First-principles data

PBEsol on r2SCAN geometries predicts that solute Ag atoms in Al1 Sc1 (Pm-3m) (chemical potentials bounded by the elemental phases or spontaneous vacancy formation, competing compounds not considered) (remark: the same calculation in r2SCAN missed its lab check; this route is in doubt) has an activation energy for Sc-vacancy-mediated diffusion at equilibrium under Sc-rich conditions, referenced to the most stable site of 4.21 eV, an equilibrium activation energy for diffusion by the Al vacancy mechanism, relative to its most stable site (Sc-rich limit) of 3.14 eV, an equilibrium activation energy for diffusion by the Sc vacancy mechanism, relative to its most stable site (Al-rich limit) of 1.91 eV and an activation energy for Al-vacancy-mediated diffusion at equilibrium under Al-rich conditions, referenced to the most stable site of 4.56 eV.